DFT results

formula	system	method	remark	energy of the transition state relative to the gas-phase reactant [eV]
reaction H2O2* → 2 OH* on Rh(111) precovered with 1.3 hfac per nm²	1.57 nm² cell, hfac: hexafluoroacetylacetonate	optB88-vdW//rev-vdW-DF2	the same calculation in rev-vdW-DF2 missed its lab check on clean surfaces' barriers; any barrier to entering the layer is left out; the saddle is mainly another motion than the bond's breaking	-1.06